According to r2SCAN meta-GGA, Zr replacing Ta in Heusler TaCo2Al (substituted fraction x = 1/8) has an average DOS within approximately ±0.4 eV of the Fermi level of 0.245 states/eV per atom, a near-EF spin polarization of 95.13 %, a total magnetic moment per cell of 15 Bohr magnetons and a maximum site-projected spin moment of 1.135 Bohr magnetons.

According to GAM, a neutral Si-site vacancy (next to 1 Co, 3 Ni and 6 Si) in rhombohedral Ti2CoNi2Si10 in R-3m, rhombohedral (45-site supercell) has an average DOS within approximately ±0.4 eV of the Fermi level of 0.344 states/eV per atom.

At the r2SCAN meta-GGA level, As replacing Ge in α-ThSi2-type lanthanum digermanide (substituted fraction x = 1/20) shows an average DOS within approximately ±0.4 eV of the Fermi level of 0.435 states/eV per atom.

According to DFT-LDA, In replacing Mo in orthorhombic Nb2MoReSe8 in Pmm2, orthorhombic (substituted fraction x = 1/4) has an average DOS within approximately ±0.4 eV of the Fermi level of 0.486 states/eV per atom.

According to r2SCAN meta-GGA, Ir5Co in Pm has an average DOS within approximately ±0.4 eV of the Fermi level of 1.080 states/eV per atom, a near-EF spin polarization of 1.60 % and a maximum site-projected spin moment of 2.030 Bohr magnetons.

According to OFR2, orthorhombic Ni6In2SnSb in Pmm2, orthorhombic has an average DOS within approximately ±0.4 eV of the Fermi level of 0.620 states/eV per atom.

At the HISS level, SrAg2Zn in R-3m shows an average DOS within approximately ±0.4 eV of the Fermi level of 0.353 states/eV per atom.

At the GFN1-xTB (tight binding) level, trigonal TiNb3S8 in P-3m1, trigonal (remark: doubtful: it relaxed to a cell whose proportions differ from the given one's by over 8%) shows an average DOS within approximately ±0.4 eV of the Fermi level of 1.009 states/eV per atom, a VRH shear modulus G of 29.53 GPa, an isotropic Young's modulus in the Voigt–Reuss–Hill (VRH) scheme of 76.39 GPa, a C11 of 104.7 GPa, a C12 of 25.54 GPa and a C13 of 36.57 GPa.

According to r2SCAN+SOC, a neutral Te-site vacancy (site 1 of 2) in monoclinic La4IrPdTe2 in P2/m, monoclinic (32-site supercell) has an average DOS within approximately ±0.4 eV of the Fermi level of 0.638 states/eV per atom.

According to r2SCAN+rVV10, Ga replacing Sn in hexagonal Ta2Fe3Sn in P63/mmc, hexagonal (substituted fraction x = 1/6) has an average DOS within approximately ±0.4 eV of the Fermi level of 0.746 states/eV per atom, a near-EF spin polarization of 44.12 %, a total magnetic moment per cell of 36.98 Bohr magnetons and a maximum site-projected spin moment of 2.340 Bohr magnetons.

According to HSE06 hybrid DFT, Cd replacing Pd (next to 7 Ga, 1 Hf and 6 Pd) in trigonal HfPd3Ga2 in P-3m1, trigonal (substituted fraction x = 1/18) has an average DOS within approximately ±0.4 eV of the Fermi level of 0.358 states/eV per atom.

At the BEEF-vdW level, As replacing Pd in MnP-type palladium monosilicide in Pnma, orthorhombic (substituted fraction x = 1/16) shows an average DOS within approximately ±0.4 eV of the Fermi level of 0.322 states/eV per atom.

At the HSE06 hybrid DFT level, a neutral Ti-on-Nb antisite in TiNbCSn in P-3m1 (32-atom cell) shows an average DOS within approximately ±0.4 eV of the Fermi level of 0.387 states/eV per atom.

According to r2SCAN meta-GGA, Al replacing Ga in tetragonal Zr2InGa2 in P4/mbm, tetragonal (substituted fraction x = 1/12) has an average DOS within approximately ±0.4 eV of the Fermi level of 0.446 states/eV per atom.

At the HSE12s level, monoclinic La2GaAl2Si3 in Pm, monoclinic shows an average DOS within approximately ±0.4 eV of the Fermi level of 0.344 states/eV per atom.

According to r2SCAN meta-GGA, orthorhombic Sr3MgPd3 in Cmcm, orthorhombic has an average DOS within approximately ±0.4 eV of the Fermi level of 0.422 states/eV per atom, a VRH shear modulus G of 21.68 GPa, an isotropic Young's modulus in the Voigt–Reuss–Hill (VRH) scheme of 56.28 GPa, an isotropic Poisson ratio (VRH) of 0.298, a vL (polycrystal) of 3.704 km s⁻¹ and a speed of sound (shear waves, polycrystal) of 1.988 km s⁻¹.

According to HISS, Ga replacing Ti in hexagonal Ti3Se4 in P63/m, hexagonal (8.33% Ga doping) has an average DOS within approximately ±0.4 eV of the Fermi level of 0.282 states/eV per atom.

At the DFT (PBEsol) level, Ga replacing Al in tetragonal Ta2MoAlN2 in P4/nmm, tetragonal (substituted fraction x = 1/8) shows an average DOS within approximately ±0.4 eV of the Fermi level of 0.314 states/eV per atom.

At the DFT (PBEsol) level, Sn replacing Ti (site 2 of 2) in rhombohedral Zr2Ti4NbN7 in R-3m, rhombohedral (25% Sn doping) shows an average DOS within approximately ±0.4 eV of the Fermi level of 0.325 states/eV per atom.

According to vdW-DF3-opt1, neutral antisite Sn on the Ca sublattice in cubic CaLaInSn in F-43m, cubic (32-site supercell) has an average DOS within approximately ±0.4 eV of the Fermi level of 0.672 states/eV per atom.

According to N12, In replacing Co in tetragonal Co2ZrSi2 in I4/mmm, tetragonal (10% In doping) has an average DOS within approximately ±0.4 eV of the Fermi level of 0.632 states/eV per atom.

According to r2SCAN meta-GGA, Cr replacing vanadium (next to 12 V and 2 Zn) in tetragonal V8Zn in I4/mmm, tetragonal (substituted fraction x = 1/24) has an average DOS within approximately ±0.4 eV of the Fermi level of 1.183 states/eV per atom.

At the HSE06 hybrid DFT level, tetragonal Ni2AgAl3 in P4/mmm, tetragonal shows an average DOS within approximately ±0.4 eV of the Fermi level of 0.253 states/eV per atom.

At the SOGGA level, CoNiCu2 in R3m shows an average DOS within approximately ±0.4 eV of the Fermi level of 0.878 states/eV per atom, a near-EF spin polarization of -57.57 % and a maximum site-projected spin moment of 1.619 Bohr magnetons.

At the BEEF-vdW level, La substituting for Ba in Ba2Ir3O9 in I23 (1 in 4) shows an average DOS within approximately ±0.4 eV of the Fermi level of 0.670 states/eV per atom.

At the r2SCAN+D3(BJ)+SOC level, Cl replacing Te (site 4 of 4) in trigonal HfSnS2Te2 in P3m1, trigonal (substituted fraction x = 1/12) shows an average DOS within approximately ±0.4 eV of the Fermi level of 0.299 states/eV per atom.

At the r2SCAN meta-GGA level, double perovskite Sr2CeIrO6 shows an average DOS within approximately ±0.4 eV of the Fermi level of 0.370 states/eV per atom, a near-EF spin polarization of -65.25 % and a maximum site-projected spin moment of 0.662 Bohr magnetons.

At the r2SCAN+SOC level, Cu replacing Ga in trigonal Sc3NiGa2Al3 in P31m, trigonal (substituted fraction x = 1/6) shows an average DOS within approximately ±0.4 eV of the Fermi level of 0.346 states/eV per atom.

At the DFT (PBEsol) level, Pb replacing Ge in monoclinic copper germanium telluride in Cm, monoclinic (substituted fraction x = 1/5) shows an average DOS within approximately ±0.4 eV of the Fermi level of 0.288 states/eV per atom.

According to HSE06 hybrid DFT, a neutral native Al interstitial in rhombohedral RhCo2Al4 in R-3m, rhombohedral (28-site supercell) has an average DOS within approximately ±0.4 eV of the Fermi level of 0.240 states/eV per atom.

At the r2SCAN-L level, a neutral W-site vacancy in tetragonal Ta4WRu3 in I4/mmm, tetragonal (32-site supercell) shows an average DOS within approximately ±0.4 eV of the Fermi level of 0.801 states/eV per atom.

At the mBEEF level, monoclinic Ta2Nb4C3 in Cm, monoclinic shows an average DOS within approximately ±0.4 eV of the Fermi level of 0.388 states/eV per atom.